a mean-field microkinetic model on rev-vdW-DF2 (worse than guessing on published processes) gives thermal ALD of Ru on Ru(0001) from Ru(C6H6)(chd), then O2, then NH3 (doses: 10 Pa for 2 s then 100 Pa for 10 s then 100 Pa for 10 s, with 5 s purges, chd: 1,3-cyclohexadiene) (remark: this model missed its lab check; depends on steps whose barriers are unknown; the model has no sink for the precursor's carbon, so any that stays limits growth; no growth of Ru, with solid RuO2 favoured; that may be false, as this functional puts deposition too far uphill) a net growth per cycle (GPC) of Ru at 100 °C of 0.00 atoms/nm² and a net growth per cycle (GPC) of Ru at 200 °C of 0.00 atoms/nm².
a mean-field microkinetic model on rev-vdW-DF2 (worse than guessing on published processes) predicts that thermal ALD of RuSi on Ru/Si-terminated CsCl-type RuSi(110) from Ru(acac)2(CO)2, then SiH3N(CH3)2 (doses: 10 Pa for 2 s then 100 Pa for 10 s, with 5 s purges, acac: acetylacetonate) (remark: this model missed its lab check; the model has no sink for the precursor's carbon, so any that stays limits growth; saturation is unsure, as dense layers rebuild the surface; no growth of RuSi, with solid C favoured; that may be false, as this functional puts deposition too far uphill) has a net growth per cycle (GPC) of Ru at 100 °C of 0.00 atoms/nm², a net growth per cycle (GPC) of Si at 100 °C of 0.00 atoms/nm², a net growth per cycle (GPC) of Ru at 300 °C of 0.00 atoms/nm² and a net growth per cycle (GPC) of Si at 300 °C of 0.00 atoms/nm².